{"compound": "silicon disulfide (SiS₂)", "space_group": "P2₁/c", "system": "Bi substitutional on Si (BiSi), site fraction 1/12", "method": "r2SCAN+D4", "net spin magnetization integrated over the cell [μ_B]": 1, "maximum local spin moment [μ_B]": 0.214}
{"compound": "VRh₆Ga", "space_group": "P4/mmm", "system": "Ni substitutional on Rh (Ni_{Rh}) (next to 8 Rh and 4 V), site fraction 1/24", "method": "AM05", "near-Fermi-level density of states (DOS, window half-width ≈ 0.4 eV) [states/eV per atom]": 0.932}
{"compound": "RaBe₂P₂", "space_group": "I4/mmm", "system": "(100) slab, 5.6 Å thick layer", "method": "HISS", "calculated band gap E_g [eV]": 0.63}
{"compound": "Ti₃In₂Se₆", "space_group": "C2/m", "system": "(010) slab, 16.0 Å thick layer", "method": "HSE06 hybrid DFT", "near-Fermi-level density of states (DOS, window half-width ≈ 0.2 eV) [states/eV per atom]": 0.318}
{"compound": "L12 PtNi₃", "system": "(111) slab, 4.2 Å thick layer", "method": "HSE06 hybrid DFT", "calculated band gap E_g [eV]": 0.00}
{"compound": "CaPtAs", "space_group": "P6̄m2", "system": "Sr substitutional on Ca (SrCa), dopant: Sr, 12.5%", "method": "rMS-RPBEl", "remark": "doubtful", "near-Fermi-level density of states (DOS, window half-width ≈ 0.4 eV) [states/eV per atom]": 0.391}
{"compound": "Cu3Ge", "space_group": "P63/mmc", "system": "Ag substituting for Cu, 1 in 18", "method": "HSE06 hybrid DFT", "near-Fermi-level density of states (DOS, window half-width ≈ 0.4 eV) [states/eV per atom]": 0.217}
{"compound": "MnZn₂WO₆", "space_group": "R3", "method": "r2SCAN meta-GGA", "remark": "not the ground state", "maximum local spin moment [μ_B]": 4.249}
{"compound": "ZrRhGa", "space_group": "P-62m", "system": "(10-10) surface, 6.2 Å film", "method": "r2SCAN+SOC", "near-Fermi-level density of states (DOS, window half-width ≈ 0.2 eV) [states/eV per atom]": 0.988}
{"compound": "Ir₄CuAl₅", "space_group": "P4/mmm", "system": "(110) slab, 8.4 Å thick layer", "method": "HISS", "calculated band gap E_g [eV]": 0.00}
{"compound": "defect chalcopyrite cadmium aluminum selenide", "system": "Ga substitutional on Al (GaAl) (site 1 of 2), site fraction 1/10", "method": "PET-MAD-S 1.6+D3(BJ) (machine-learned potential)", "substitution energy E_sub [eV]": 0.78}
{"compound": "cadmium indate (CdIn₂O₄)", "space_group": "I4₁/amd", "system": "Cu substitutional on Cd (CuCd), site fraction 1/4", "method": "r2SCAN+D3(BJ)", "net spin magnetization integrated over the cell [μ_B]": 1, "maximum local spin moment [μ_B]": 0.705}
{"compound": "discandium carbide (Sc₂C)", "space_group": "P3̄m1", "system": "Pt substitutional on Sc (PtSc), site fraction 1/18", "method": "PET-OMat-S (machine-learned potential)", "substitution energy E_sub [eV]": 0.30}
{"compound": "WMo₂Ge₃Si₃", "space_group": "Cm", "method": "GGA-PBEsol", "near-Fermi-level density of states (DOS, window half-width ≈ 0.4 eV) [states/eV per atom]": 0.184}
{"compound": "Ta8Rh", "space_group": "I4/mmm", "system": "(100) surface, 9.7 Å film", "method": "EV93", "work function Φ [eV]": 3.44}
{"compound": "Pd3NiS4", "space_group": "P42/m", "method": "r2SCAN meta-GGA", "calculated band gap E_g [eV]": 0.25}
{"compound": "Co2AuTe4", "space_group": "I41/amd", "system": "neutral H interstitial, 28-atom cell", "method": "r2SCAN meta-GGA", "maximum displacement of a host atom from its unrelaxed position [angstrom]": 0.157}
{"compound": "CaYAgCu", "space_group": "F-43m", "system": "neutral Ca-on-Y antisite, 32-atom cell, from the pure elements", "method": "HSE06 hybrid DFT", "remark": "doubtful: it includes the strain energy of another functional's geometry", "defect formation energy [eV]": 0.15}
{"compound": "Ir₃Co", "space_group": "Pmmm", "method": "r2SCAN meta-GGA", "near-Fermi-level density of states (DOS, window half-width ≈ 0.4 eV) [states/eV per atom]": 0.964, "spin polarisation of the electronic states near the Fermi level [%]": -10.38, "maximum local spin moment [μ_B]": 1.858}
{"compound": "CsRb₃Zn₂Sn₂", "space_group": "Pm", "method": "r2SCAN meta-GGA", "length of lattice vector a [angstrom]": 6.882, "unit-cell edge length b [angstrom]": 6.805, "unit-cell edge length c [angstrom]": 7.359}
{"compound": "SrLa₄Pt₄", "system": "(100)-oriented film, slab thickness of about 10 Å, surface indexed in the ordered cell", "method": "rVV10", "work function Φ [eV]": 3.34}
{"compound": "Pt₄S₃Se₃Te₂", "space_group": "Cm", "method": "r2SCAN+D3(BJ)", "average volume per atom [A^3/atom]": 21.0}
{"compound": "V₂CAs₂", "space_group": "R3̄m", "system": "free-standing 2D crystal, 1 layer thick", "method": "r2SCAN+rVV10", "calculated band gap E_g [eV]": 0.00}
{"compound": "GeTe", "system": "neutral Ge-on-Te antisite in a sheet, 36-atom cell", "method": "WC", "work function Φ [eV]": 4.57}